BEEF-vdW gives neutral interstitial tin in Ca$_2$Se$_4$Sn (space group #65) (28 atoms/cell) a calculated widest gap near the Fermi level of 0.597 eV and a calculated gap between filled and empty levels of 0.000 eV.
hybrid DFT (HSE06) gives a substitutional tantalum impurity at the hafnium site in HfK$_2$O$_6$Po (space group #225) (1 in every 4 substituted) a calculated widest gap near the Fermi level of 1.646 eV and a calculated gap between filled and empty levels of 0.000 eV.
hybrid DFT (HSE06) gives a neutral P vacancy (site 2 of 4) in In3Al3P4As2 (space group P3m1) (36-atom cell) (remark: doubtful: a hybrid seldom loses a moment, so this one has probably kept a false state from its start) a calculated widest gap near the Fermi level of 0.651 eV, a calculated gap between filled and empty levels of 0.000 eV, a net spin moment of the cell of 0.000 μB and a largest spin moment on one atom of 0.000 μB.
DD-RSH-CAM predicts that AlO$_3$Sc perovskite (space group #62) has a calculated widest gap near the Fermi level of 8.509 eV and a calculated gap between filled and empty levels of 8.509 eV.
hybrid DFT (HSE06) gives a neutral sulfur vacancy (site 6 of 8) in Cd$_3$S$_4$Zn (space group #6) (32 atoms/cell) a calculated widest gap near the Fermi level of 2.245 eV and a calculated gap between filled and empty levels of 2.245 eV.
hybrid DFT (HSE06) gives a neutral As vacancy in half-Heusler ZrIrAs (space group F-43m) (48-atom cell) a calculated widest gap near the Fermi level of 0.808 eV and a calculated gap between filled and empty levels of 0.000 eV.
HISS gives Cd$_3$SSe$_3$Zn (space group #156) a calculated widest gap near the Fermi level of 1.964 eV and a calculated gap between filled and empty levels of 1.964 eV.
HSE12 gives Ni substituting for Fe in H2FePO5 (space group C2/c) (1 in 4) (remark: not the ground state) a calculated widest gap near the Fermi level of 2.868 eV, a calculated gap between filled and empty levels of 2.868 eV, a net spin moment of the cell of 16 μB and a largest spin moment on one atom of 4.228 μB.
hybrid DFT (HSE06) predicts that Pb$_6$SSe$_2$Te$_3$ (space group #156) has a calculated widest gap near the Fermi level of 0.846 eV and a calculated gap between filled and empty levels of 0.846 eV.
DFT-PBEsol gives Ge substituting for Sb in NaBeSb (space group P63/mmc) (1 in 8) (remark: doubtful: the moment doesn't fit the electron count, so bands are partly filled on this k-mesh) a calculated widest gap near the Fermi level of 0.581 eV and a calculated gap between filled and empty levels of 0.000 eV.
r2SCANh predicts that a neutral titanium-on-zirconium antisite (site 2 of 2) in Se$_{10}$Sn$_2$TiZr$_2$ (space group #156) (45 atoms/cell) has a calculated widest gap near the Fermi level of 0.866 eV and a calculated gap between filled and empty levels of 0.866 eV.
r2SCAN+SOC predicts that a neutral zinc vacancy in Hg$_3$S$_2$Se$_2$Zn (space group #25) (32 atoms/cell) has a calculated widest gap near the Fermi level of 0.245 eV and a calculated gap between filled and empty levels of 0.000 eV.